DFT results

According to harmonic transition-state theory on RPBE//rev-vdW-DF2, the reaction NH3* → NH2* + H* on Rh(111) precovered with 11.9 F per nm² (1.01 nm² cell) has a log10 of the rate constant of the forward reaction in s⁻¹ at 200 °C of -17.0, a log10 of the rate constant of the forward reaction in s⁻¹ at 300 °C of -11.8 and a log10 of the rate constant of the forward reaction in s⁻¹ at 400 °C of -8.1.

At the harmonic transition-state theory on r²SCAN+rVV10//rev-vdW-DF2 level, the reaction Ti(cyclo[CCHCHCHCH])(Cp)* → Ti(Cp)* + cyclo[CCHCHCHCH]* on N/Ti-terminated TiN(100) (remark: the same calculation in rev-vdW-DF2 missed its lab check on barriers) shows a log10 of the rate constant of the forward reaction in s⁻¹ at 200 °C of -3.5, a log10 of the rate constant of the forward reaction in s⁻¹ at 300 °C of -0.5, a log10 of the rate constant of the forward reaction in s⁻¹ at 400 °C of 1.6 and a common logarithm of the rate constant of the back reaction in s⁻¹ per site, at 300 °C and unit coverages of 12.2.

At the harmonic transition-state theory on r²SCAN+rVV10//rev-vdW-DF2 level, the reaction Mo(CH2CHCH2)Cp(CO)2* → Mo(CH2CHCH2)(CO)2* + (Cp)* on Mo(321) precovered with 10.8 O per nm² (1.67 nm² cell) (remark: the same calculation in rev-vdW-DF2 missed its lab check on clean surfaces' barriers; an adsorbed state may be short-lived; it may split as it lands; the barrier may be far too high, as the path may not begin at the reactant's lowest pose; the layer rearranges into a higher form than its reference, and a lower one may exist; the path may rise further; only an estimate, as no saddle converged; may be too fast, as any rise to the separated fragments isn't counted) shows a log10 of the rate constant of the forward reaction in s⁻¹ at 200 °C of 0.7, a log10 of the rate constant of the forward reaction in s⁻¹ at 300 °C of 2.1 and a log10 of the rate constant of the forward reaction in s⁻¹ at 400 °C of 3.1.

According to harmonic transition-state theory on optB88-vdW//rev-vdW-DF2, the reaction SiH4* + Cl* → SiH3* + HCl* on Si-terminated PtSi(011) (axes b < a < c) precovered with 6.3 Cl per nm² (1.58 nm² cell) (remark: the same calculation in rev-vdW-DF2 missed its lab check on clean surfaces' barriers; the layer rearranges into a higher form than its reference, and a lower one may exist; only an estimate, as no saddle converged) has a 200 °C forward rate constant per site at unit coverages, log10(k/s⁻¹) of 1.9, a 300 °C forward rate constant per site at unit coverages, log10(k/s⁻¹) of 3.4 and a 400 °C forward rate constant per site at unit coverages, log10(k/s⁻¹) of 4.5.